Calculations on Pd₄Ag₃ in R3̄m with revTPSS yield a mass density of 11.59 g/cm3 and a D(E_F) of 0.80 per eV per atom.
Calculations on LiLuO₂ in I4₁/amd with r²SCAN yield a mass density of 7.50 g/cm3, an energy relative to the most stable decomposition products of 7 meV atom⁻¹ and a cohesive energy per atom of 6.07 eV per atom.
Calculations on HfMo₂B₂ in P4/mbm with r²SCAN yield a mass density of 10.65 g/cm3, an energy relative to the most stable decomposition products of 144 meV atom⁻¹, a cohesive energy per atom of 6.51 eV per atom and a D(E_F) of 0.25 per eV per atom.
With r²SCAN, we obtain for Hf₂CSb in P6₃/mmc a mass density of 11.75 g/cm3, a cohesive energy per atom of 6.55 eV per atom and a D(E_F) of 0.428 per eV per atom.
With r²SCAN, we obtain for Sn₃Te₄ in Pm3̄m a mass density of 6.19 g/cm3, an energy relative to the most stable decomposition products of 152 meV atom⁻¹, a cohesive energy per atom of 2.78 eV per atom and a D(E_F) of 1.03 per eV per atom.
With r²SCAN+rVV10, we obtain for Cs₃SbS₃ in P2₁3 a mass density of 3.84 g/cm3, an energy relative to the most stable decomposition products of -85 meV atom⁻¹ and a cohesive energy per atom of 3.23 eV per atom.
With r²SCAN+rVV10, we obtain for Nb₃C₂ in Fddd a mass density of 7.71 g/cm3, an energy relative to the most stable decomposition products of 20 meV atom⁻¹, a cohesive energy per atom of 7.80 eV per atom and a D(E_F) of 0.54 per eV per atom.
Calculations on cubic perovskite SrNbO₃ with r²SCAN yield a mass density of 5.76 g/cm3, an energy relative to the most stable decomposition products of 3 meV atom⁻¹, a cohesive energy per atom of 6.42 eV per atom and a D(E_F) of 0.24 per eV per atom.
Experiment gives MgAlO(BO3) (sinhalite, Pnma) a density of 3.5 g/cm³. Calculations on MgAlO(BO₃) in Ccc2 with r²SCAN yield a mass density of 2.70 g/cm3, an energy relative to the most stable decomposition products of 93 meV atom⁻¹ and a cohesive energy per atom of 6.20 eV per atom.
With r²SCAN+rVV10, we obtain for BiRuTe in P2₁/c a mass density of 10.37 g/cm3, an energy relative to the most stable decomposition products of -25 meV atom⁻¹ and a cohesive energy per atom of 4.12 eV per atom.
Calculations on ZrSnSe₄ in Imm2 with r²SCAN yield a mass density of 5.24 g/cm3, an energy relative to the most stable decomposition products of 56 meV atom⁻¹ and a cohesive energy per atom of 4.12 eV per atom.
With r²SCAN+rVV10, we obtain for CuZnGaTe₃ in Cm a mass density of 5.89 g/cm3, an energy relative to the most stable decomposition products of 14 meV atom⁻¹ and a cohesive energy per atom of 3.10 eV per atom.
Calculations on Ba₃Ge₂B₆O₁₆ in P1̄ with r²SCAN+rVV10 yield a mass density of 4.62 g/cm3, an energy relative to the most stable decomposition products of -11 meV atom⁻¹ and a cohesive energy per atom of 6.37 eV per atom.
Calculations on Th2BI2 in R-3m with r²SCAN+rVV10 yield a mass density of 7.78 g/cm3, an energy relative to the most stable decomposition products of -63 meV atom⁻¹, a cohesive energy per atom of 5.35 eV per atom and a D(E_F) of 0.42 per eV per atom.
With r²SCAN+rVV10, we obtain for Ga₂SnTe in I4̄2d a mass density of 5.43 g/cm3, an energy relative to the most stable decomposition products of 41 meV atom⁻¹ and a cohesive energy per atom of 3.18 eV per atom.
When BaCN2 (orthorhombic, Pn21a or Pnma) is measured, the density is 3.11 g/cm³ (single crystal, X-ray density, X-ray diffraction). Calculations on BaCN2 in R-3c with r²SCAN yield a mass density of 3.68 g/cm3, an energy relative to the most stable decomposition products of 53 meV atom⁻¹ and a cohesive energy per atom of 5.70 eV per atom.
With r²SCAN, we obtain for Tc₁₂Fe₁₇ in I4̄3m a mass density of 9.05 g/cm3, an energy relative to the most stable decomposition products of 157 meV atom⁻¹, a cohesive energy per atom of 5.17 eV per atom and a D(E_F) of 0.67 per eV per atom.
With r²SCAN+rVV10, we obtain for NaSr2AlP3 in C2/m a mass density of 3.18 g/cm3, an energy relative to the most stable decomposition products of -12 meV atom⁻¹ and a cohesive energy per atom of 3.85 eV per atom.
When SrGeO3 (triclinic, P-1) is measured, the density is 4.47 g/cm³ (direct density measurement). With r²SCAN+rVV10, we obtain for α-SrGeO₃ a mass density of 4.39 g/cm3, an energy relative to the most stable decomposition products of 11 meV atom⁻¹ and a cohesive energy per atom of 5.47 eV per atom.
Calculations on Ca₅Al₅Sb in P6̄m2 with r²SCAN yield a mass density of 2.74 g/cm3, an energy relative to the most stable decomposition products of 43 meV atom⁻¹, a cohesive energy per atom of 3.32 eV per atom and a D(E_F) of 0.13 per eV per atom.
Calculations on Ba3SiBr2 in Immm with r²SCAN+rVV10 yield a mass density of 4.32 g/cm3, an energy relative to the most stable decomposition products of -10 meV atom⁻¹, a cohesive energy per atom of 3.93 eV per atom and a D(E_F) of 0.10 per eV per atom.
In experiments on TaAs2 (C2/m), the density is 10.34 g/cm³ (NbAs2 type, X-ray density, X-ray diffraction). Calculations on TaAs₂ in C2/m with r²SCAN yield a mass density of 10.14 g/cm3, an energy relative to the most stable decomposition products of -113 meV atom⁻¹, a cohesive energy per atom of 5.10 eV per atom and a D(E_F) of 0.07 per eV per atom.
Calculations on AuAsS in Pca2₁ with r²SCAN+rVV10 yield a mass density of 7.70 g/cm3, an energy relative to the most stable decomposition products of 5 meV atom⁻¹ and a cohesive energy per atom of 3.42 eV per atom.
Calculations on CsTbS2 in P63/mmc with r²SCAN yield a mass density of 5.04 g/cm3 and an energy relative to the most stable decomposition products of -145 meV atom⁻¹.